DFT results

Within r2SCAN meta-GGA, Ag₂CuLa₃ (P4/mmm, #123) is found to have a 4d orbital population per Ag atom (occupied states) of 9.7 and an occupied Ag 4d band center relative to the Fermi level of -5.07 eV.
Within r²SCAN with spin–orbit coupling, Mn₃MgCu₂O₈ (P4₃32, #212) is found to have a local orbital moment on Cu for spin quantisation along the a axis of 0.018 μB and a local orbital moment on Mn for spin quantisation along the a axis of -0.014 μB.
Within r²SCAN+U, LiTl2UCl6 (P21/c) is found to have an on-site magnetic moment m_U of 2.71 μB.
Within r²SCAN+U, cobalt metaphosphate (CoP₂O₆) (C2/c, #15) is found to have a θCW of 0.007 K.